Calculated properties

r2SCAN+rVV10 predicts that Ir2Ag3 (space group R-3m) has a density of states within about 0.2 eV of the Fermi level of 0.819 states/eV per atom.

r2SCAN meta-GGA gives LaPtAu2 (space group I4/mmm) a density of states within about 0.2 eV of the Fermi level of 0.410 states/eV per atom and a mean Fermi velocity of 5.270 10⁵ m/s.

HSE06 hybrid DFT gives C1 N1 V1 Zr3 (space group Imm2, orthorhombic) a density of states within about 0.2 eV of the Fermi level of 0.343 states/eV per atom.

r2SCAN meta-GGA predicts that Ag1 In1 Sn1 Ti1 (space group Pmmm, orthorhombic) (in the ZrAgInSn lattice) has a density of states within about 0.2 eV of the Fermi level of 0.504 states/eV per atom, a mean Fermi velocity of 4.522 10⁵ m/s, a Drude plasma energy (mean over directions) of 4.346 eV and a resistivity times mean free path, ρλ (mean over directions) of 15.75 10⁻¹⁶ Ω m².

HSE06 hybrid DFT gives Co3 Cr1 (space group Pm-3m, cubic) a density of states within about 0.2 eV of the Fermi level of 0.654 states/eV per atom and a mean Fermi velocity of 4.475 10⁵ m/s.

BLYP gives Ir2 Pd1 Y3 (space group P4/mmm, tetragonal) (remark: doubtful) a density of states within about 0.2 eV of the Fermi level of 0.545 states/eV per atom.

HSE12 predicts that Pt3Rh (space group Pm-3m) (on the lattice of Mn3Rh) has a density of states within about 0.2 eV of the Fermi level of 0.866 states/eV per atom and a mean Fermi velocity of 5.996 10⁵ m/s.

r2SCAN meta-GGA gives Co1 Fe2 Pt3 (space group P2/m, monoclinic) a density of states within about 0.2 eV of the Fermi level of 0.605 states/eV per atom, a spin polarisation near the Fermi level of -57.30 % and a largest spin moment on one atom of 3.336 μB.

DFT (PBEsol) predicts that TiMoGe (space group I4/mmm) has a density of states within about 0.2 eV of the Fermi level of 0.662 states/eV per atom, a Drude plasma energy (mean over directions) of 4.344 eV, a Drude plasma energy (in the basal plane) of 4.336 eV, a Drude plasma energy (along c) of 4.359 eV, a resistivity times mean free path, ρλ (mean over directions) of 11.93 10⁻¹⁶ Ω m² and a resistivity times mean free path, ρλ (in the basal plane) of 12.15 10⁻¹⁶ Ω m².

DFT-LDA predicts that ZrV2C2 (space group R-3m) has a density of states within about 0.2 eV of the Fermi level of 0.454 states/eV per atom.

HSE06 hybrid DFT gives AgCu3Al2 (space group P3m1) a density of states within about 0.2 eV of the Fermi level of 0.248 states/eV per atom.

r2SCAN meta-GGA predicts that RuIn2 (space group Fddd) has a density of states within about 0.2 eV of the Fermi level of 0.115 states/eV per atom, a shear modulus (Hill average) of 54.20 GPa, a Young's modulus (Hill average) of 142.7 GPa, a Poisson's ratio (Hill average) of 0.317, a longitudinal speed of sound in a polycrystal of 4.502 km/s and a transverse speed of sound in a polycrystal of 2.332 km/s.

HISS+SOC gives CaLa2YRu (space group P4/mmm) a density of states within about 0.2 eV of the Fermi level of 0.804 states/eV per atom.

SCAN predicts that Ir1 O5 W1 (space group Amm2, orthorhombic) has a density of states within about 0.2 eV of the Fermi level of 0.231 states/eV per atom.

r2SCAN meta-GGA predicts that N4 Sc5 (space group R-3m, rhombohedral) has a density of states within about 0.2 eV of the Fermi level of 0.324 states/eV per atom.

WC+SOC predicts that La3 Sb2 Se1 (space group P-3m1, trigonal) has a density of states within about 0.2 eV of the Fermi level of 0.388 states/eV per atom.

r2SCAN meta-GGA predicts that Cu1 Si2 Y3 Zn3 (space group P-62m, hexagonal) has a density of states within about 0.2 eV of the Fermi level of 0.247 states/eV per atom.

r2SCAN meta-GGA gives Ba1 Cu1 Ga2 (space group R-3m, rhombohedral) a density of states within about 0.2 eV of the Fermi level of 0.661 states/eV per atom, a mean Fermi velocity of 4.810 10⁵ m/s, a Drude plasma energy (mean over directions) of 4.909 eV, a Drude plasma energy (in the basal plane) of 5.500 eV, a Drude plasma energy (along c) of 3.433 eV and a resistivity times mean free path, ρλ (mean over directions) of 13.58 10⁻¹⁶ Ω m².

PBEsol+SOC gives As1 Te1 Y2 (space group R3m, rhombohedral) (in the Sc2AsTe lattice) a density of states within about 0.2 eV of the Fermi level of 0.472 states/eV per atom and a mean Fermi velocity of 4.131 10⁵ m/s.

MS-B86bl predicts that SrScAg2 (space group P4/mmm) (remark: doubtful: the average over energy may be far from the value at the Fermi level itself, and can even change the other way) has a density of states within about 0.2 eV of the Fermi level of 0.814 states/eV per atom.

r2SCAN+D3(BJ)-ATM+SOC gives Al3 Cu1 Ru2 (space group P3m1, trigonal) (in the Ag2CuAl3 lattice) a density of states within about 0.2 eV of the Fermi level of 0.608 states/eV per atom.

LAK predicts that Cu1 Ru7 (space group Fm-3m, cubic) (remark: doubtful) has a density of states within about 0.2 eV of the Fermi level of 1.387 states/eV per atom.

DFT (PBEsol) predicts that Hf1 Pd1 Pt1 Zn1 (space group I-4m2, tetragonal) has a density of states within about 0.2 eV of the Fermi level of 0.331 states/eV per atom, a mean Fermi velocity of 2.598 10⁵ m/s, a shear modulus (Hill average) of 54.09 GPa, a Young's modulus (Hill average) of 148.1 GPa, an elastic constant C11 of 209.9 GPa and an elastic constant C12 of 171.1 GPa.

r2SCAN meta-GGA predicts that Pt3 Si1 Y2 (space group R-3m, rhombohedral) (in the Y2Rh3Si lattice) has a density of states within about 0.2 eV of the Fermi level of 0.399 states/eV per atom, a Drude plasma energy (mean over directions) of 4.931 eV, a Drude plasma energy (in the basal plane) of 3.879 eV, a Drude plasma energy (along c) of 6.546 eV, a resistivity times mean free path, ρλ (mean over directions) of 13.64 10⁻¹⁶ Ω m² and a resistivity times mean free path, ρλ (in the basal plane) of 19.49 10⁻¹⁶ Ω m².